First-principles data

r²SCAN+rVV10 gives a Si atom (in C3H9Si; bonded to 3 C, and to O of the surface) of reacted SiMe3(OMe) (split into C3H9Si (on O) and CH3O (on Mo)) on O(2×1)/Mo(110) with threefold-hollow adsorption at θ_O = 0.5 (coverage 0.89 per nm²) (remark: other products may be lower) a length of the shortest silicon–carbon bond of 1.86 Å, a maximum Si–C bond length of 1.87 Å, a Si(adsorbate)-O(surface) bond distance of 1.71 Å and a height h above the top non-H atom of the adsorbate-free slab of 2.0 Å.

r²SCAN+rVV10 gives a Si atom (bonded to 3 C and Cl) of intact adsorbed SiMe3Cl on clean NiSi(010) (Pnma setting, b the shortest axis) (coverage 0.89 per nm²) (remark: the thin slab distorts; the surface is metastable, as it has a lower form; at best metastable, as a reacted form is lower) a length of the shortest silicon–carbon bond of 1.85 Å, a maximum Si–C bond length of 1.86 Å, a length of the Si–Cl bond of 2.13 Å and a height h above the top non-H atom of the adsorbate-free slab of 3.8 Å.

r²SCAN+rVV10 gives a Si atom (in C3H9Si; bonded to 3 C, and to 3 Ru of the surface) of reacted SiHMe3 (split into C3H9Si (on Ru) and H (on Ru)) on bare Ru(0001) (coverage 0.99 per nm²) (remark: other products may be lower) a length of the shortest silicon–carbon bond of 1.89 Å, a maximum Si–C bond length of 1.93 Å, a shortest Si(adsorbate)–Ru(surface) bond length of 2.42 Å, a longest adsorbate–surface Si–Ru bond of 2.70 Å and a height h above the top non-H atom of the adsorbate-free slab of 2.1 Å.

r²SCAN+rVV10 gives a Si atom (in C3H9Si; bonded to 3 C, and to O of the surface) of the adsorbed product of the step O-H* + SiMe3(NMe2) → O-SiMe3* + HNMe2 on Si0.5Ge0.5(100) slab with one Si-bound OH and one Ge-bound H per dimer, alternating between the two sides of the row (coverage 0.82 per nm²) (remark: one random arrangement of the alloy; the product may have lower forms) a length of the shortest silicon–carbon bond of 1.85 Å, a maximum Si–C bond length of 1.87 Å, a Si(adsorbate)-O(surface) bond distance of 1.65 Å and a height h above the top non-H atom of the adsorbate-free slab of 1.2 Å.

r²SCAN+rVV10 gives a Si atom (in C3H9Si; bonded to 3 C, and to O of the surface) of the adsorbed product of the step O-H* + SiMe3(NMe2) → O-SiMe3* + HNMe2 on hydroxylated monoclinic ZrO2(-111), with 4.5 bridging OH per nm² (coverage 0.75 per nm²) (remark: the product may have lower forms) a length of the shortest silicon–carbon bond of 1.86 Å, a maximum Si–C bond length of 1.87 Å, a Si(adsorbate)-O(surface) bond distance of 1.65 Å and a height h above the top non-H atom of the adsorbate-free slab of 1.4 Å.

r²SCAN+rVV10 predicts that a Si atom (bonded to 3 C and Cl) of intact adsorbed SiMe3Cl on bare (111)-oriented iridium surface (coverage 0.98 per nm²) (remark: at best metastable, as a reacted form is lower) has a length of the shortest silicon–carbon bond of 1.85 Å, a maximum Si–C bond length of 1.86 Å, a length of the Si–Cl bond of 2.14 Å and a height h above the top non-H atom of the adsorbate-free slab of 3.9 Å.